[HSE06 on r²SCAN geometries] InGaZnO4 in the amorphous state, O atom (bonded to 1 In, 1 Ga and 1 Zn; 3.67 Å from the defect) at an O vacancy (charge +2; the missing O was bonded to 2 In, 1 Ga and 1 Zn; nearest metals Ga at 2.2 Å, Zn at 2.4 Å, In at 2.4 Å, In at 3.0 Å and Zn at 3.4 Å) (remark: such values missed their lab check; a learned potential made the glass; the sign means little, as η is near 1): quadrupole coupling C_Q of ¹⁷O = -4.96 MHz
[ωB97M-V//ωB97X-D3(BJ)] gas-phase elimination of atomic fluorine from CF3I⁺ yielding CF2I⁺ (remark: not checked against measurements): dissociation energy at 0 K = 3.05 eV
[ωB97M-V//ωB97X-D3(BJ)] gaseous GaHFCl, name: chlorofluorohydridogallium: change in the cation's energy on relaxing from the neutral's geometry = -0.55 eV
[rev-vdW-DF2] Mo((CH3)3CN)2(C2H4)Cl adsorbed on Mo(110) (remark: this method missed its lab check; some starts fell apart, so it may be short-lived): formation energy (against Mo(s), CH4(g), NH3(g), HCl(g) and H2(g)) = 2.61 eV
[r²SCAN+rVV10] one W atom on free-standing monolayer 1H-WS2 with one W vacancy (remark: not checked against measurements; the atom falls into the opening, which then holds it; leaving the opening costs more): barrier to pass through the sheet from where it lands = 0.00 eV
[r²SCAN+rVV10] amorphous silicon oxycarbide with 9% C and no H (modelled as Si42C10O64), reaction Si-C + HF → Si-F + H-C of one molecule with one Si-C bond, at one 1.98 Å bond picked for a low product, with the attacked Si bonded to 3 O and 1 C, and the leaving C to 4 Si at angles of 108°, 108° and 120° to the bond, at the transition state (remark: the glass is a bond-switching model): Bader charge of the attacked Si = 3.05 e, Bader charge of the leaving C = -2.64 e, Bader charge of the molecule's F = -0.78 e, Bader charge of the transferred H = 0.63 e
[rev-vdW-DF2] CH3CH(CH)NCHCH(ads) → CH3C(CH)NCHCH(ads) + H(ads) on NiSi(010) (Ni/Si termination, b < a < c): C-H distance in the transition state (breaking bond) = 1.45 Å, magnitude of the transition state's imaginary frequency (rigid slab) = 970 cm-1, net Bader charge on the adsorbate in the transition state = -2.28 e, zero-point correction to the forward barrier = -0.16 eV
[HSE06 ΔSCF on r²SCAN+rVV10 geometries] SiO2 (amorphous, 4.1 surface F per nm²), C atom (in CH3; bonded to 3 H, and to Si of the surface) of reacted AlMe3 (split into C2H6Al (on F and O) and CH3 (on Si)), coverage 0.69 per nm² (remark: not checked against measurements; one small patch, and a learned potential made the glass; the surface is metastable, as it has a lower form; other products may be lower): core-level C 1s binding-energy shift (relative to C bonded to 3 H and Al in gaseous AlMe3) = 1.06 eV
[DFT (r2SCAN)] amorphous indium gallium zinc oxide with an atomic ratio of In:Ga:Zn = 1:2:1, Zn atom (bonded to 4 O; 3.98 Å from the defect) at an O vacancy (charge +2; the missing O was bonded to 2 Ga and 1 Zn; nearest metals Zn at 2.2 Å, Ga at 2.3 Å, Ga at 2.6 Å, Zn at 3.3 Å and Zn at 3.5 Å) (remark: not checked against measurements; a learned potential made the glass; without the cell's charged background, about 0.2 eV higher per unit of positive charge; with the core hole its sign may differ): initial-state Zn 1s binding-energy shift (relative to its element's mean in the defect-free film) = -0.25 eV, initial-state Zn 1s binding-energy shift (relative to the same atom without the defect) = -0.18 eV
[HSE06 on r²SCAN geometries] amorphous indium gallium zinc oxide with an atomic ratio of In:Ga:Zn = 4:2:3, In atom (bonded to 5 O; 3.90 Å from the defect) at an O vacancy holding two H (charge 0; as two H on metals; the missing O was bonded to 3 In and 1 Zn; nearest metals Zn at 2.1 Å, In at 2.2 Å, In at 2.3 Å, In at 2.5 Å and Zn at 3.1 Å) (remark: such values missed their lab check, which had only other elements; a learned potential made the glass): quadrupole coupling C_Q of ¹¹⁵In = -134 MHz
[TASK on r²SCAN geometries] β-Ga2O3 (C2/m) with Sc on 1.67% of the Ga sites (6.3×10²⁰ cm⁻³), periodic array of neutral dopants, site beside 6 O, at the undoped r2SCAN lattice, no spin-orbit coupling (remark: not checked against measurements): dopant scattering potential for electrons (rms matrix element times cell volume, between states 0.56 Å⁻¹ apart and 0.92 eV from the band edge) = 42 eV Å³
[CCSD(T)//ωB97X-D3(BJ)] the gas-phase dissociative ionization e⁻ + GeO → Ge⁺ + O + 2 e⁻ (remark: not checked against measurements): thermochemical threshold energy at 0 K = 14.59 eV
[a mean-field microkinetic model on RPBE//rev-vdW-DF2 (worse than guessing on published processes)] thermal ALD of CoSi on Co/Si-terminated CoSi(100) using Co(CH2CHCH2)(CO)3 and then SiH2Cl2, doses: 10 Pa for 2 s then 100 Pa for 10 s, with 5 s purges (remark: this model missed its lab check; growth from the precursor alone may be false; the model has no sink for the precursor's carbon, so any that stays limits growth; some by-products' volatility is assumed; no growth of CoSi, with solid C favoured; that may be false, as this functional puts deposition too far uphill): net Co growth per cycle (100 °C) = 0.0066 atoms/nm², net Si growth per cycle (100 °C) = 0.013 atoms/nm²
[r²SCAN+SOC + Boltzmann transport with a constant mean free path] GaZnY [#194], r2SCAN structure (remark: not checked against measurements): transverse orbital magnetoresistance Δρ/ρ (averaged over three axes, with field times mean free path at 100 T nm) = 2.4 %, transverse orbital magnetoresistance Δρ/ρ (averaged over three axes, with field times mean free path at 1000 T nm) = 55 %, longitudinal orbital magnetoresistance Δρ/ρ (averaged over three axes, with field times mean free path at 100 T nm) = 0.59 %, longitudinal orbital magnetoresistance Δρ/ρ (averaged over three axes, with field times mean free path at 1000 T nm) = 10 %
[HISS] near-interface O vacancy with 2 incorporated F atoms in an amorphous Al2O3/bixbyite In2O3(001) stack, 2.4 Å into the bixbyite In2O3 from interface 1 (remark: one site in one model; not checked against measurements): binding energy (positive if bound) relative to 2 free F atoms (charge 0 before and after) = 9.64 eV, binding energy (positive if bound) relative to 2 free F atoms (Fermi level at the VBM of bixbyite In2O3) = 2.74 eV, binding energy (positive if bound) relative to 2 free F atoms (Fermi level at mid-gap of bixbyite In2O3) = 6.29 eV, binding energy (positive if bound) relative to 2 free F atoms (Fermi level at the CBM of bixbyite In2O3) = 9.64 eV
[PBE0-D3(BJ)//ωB97X-D3(BJ)] gaseous Ru(allyl)Br(CO)3, name: (allyl)bromotricarbonylruthenium (remark: not checked against measurements): vertical ionization energy = 8.77 eV, adiabatic ionization energy = 8.31 eV, adiabatic electron affinity (the anion is rearranged) = 1.27 eV, anion vertical detachment energy (the anion is rearranged) = 2.69 eV
[optB88-vdW//rev-vdW-DF2] Cp adlayer on Si-terminated CoSi2(111), 1.12 nm² cell (remark: not checked against measurements; the surface itself rearranges; the thin slab's top layer has slid): mean formation energy per adsorbate (3.6 per nm², against CH4(g) and H2(g)) = 5.52 eV, mean formation energy per adsorbate (5.4 per nm², against CH4(g) and H2(g)) = 5.95 eV
[HSE06 on r²SCAN+rVV10 geometries] wurtzite GaN with Sc on 25% of the cation sites, (0001) film at -3% biaxial strain, one quasi-random Ga36Sc12N48 cell, lowest unconstrained path found for polarization reversal in 48 formula units (remark: not checked against measurements): switching barrier = 98.8 meV per formula unit
[DFT (r2SCAN)] Si [Fd-3m], in tension along [110], other stresses relaxed: volume change (at 15% tensile strain) = 7.2 %, volume change (at 17.5% tensile strain) = 7.9 %, volume change (at 20% tensile strain) = 8.1 %, volume change (at 22.5% tensile strain) = 8.0 %, volume change (at 25% tensile strain) = 7.5 %, volume change (at 27.5% tensile strain) = 6.4 %
[scalar-relativistic CCSD(T)] an isolated pair of neutral Ge and Re atoms, lowest electronic state found, relative to the separate atoms (remark: not checked against measurements; lacks spin-orbit coupling, which matters here): interaction energy (2 Å apart) = -1.468 eV, interaction energy (2.2 Å apart) = -2.371 eV
[r²SCAN with HSE06 band edges] tetragonal barium titanate [#99], point defect Ni_Ba (remark: the perfect host is probably unstable at 0 K; a further charge may be stable; this method missed its lab check): highest stable charge = 2 e, lowest stable charge = -1 e
[ωB97M-V/SMD//B3LYP-D4] sixth transition state in the aqueous cleavage of the Si-N bond of Si(NH2)2F-NHSiH3 (a cluster model of silicon nitride) by acetic acid, 3 further explicit waters, etchant at 1 mol/L, associative path; at this point: H transfer: Si-N Wiberg bond order (bond to the leaving group) = 0.46, intrinsic atomic orbital charge on the central Si = 1.79 e, intrinsic atomic orbital charge on the leaving N = -0.93 e
[PBE0-D3(BJ)//ωB97X-D3(BJ)] reaction PtBr2(CO)2(g) + e⁻ → PtBr(CO)2⁻(g) + Br(g) (remark: not checked against measurements): thermochemical threshold energy at 0 K = -0.29 eV
[r²SCAN on HSE06 geometries] α-alumina [#167], C_Al–O_i center, charge 0, spin 1/2, about C1 symmetry, nucleus: Al with 6 O at 1.81 to 2.08 Å, 1.88 Å from the atom with the most spin (remark: this charge is never the stable one): quadrupole coupling eQVzz/h of ²⁷Al = -6.24 MHz, net spin on the atom (in its Voronoi cell) = -0.004 electrons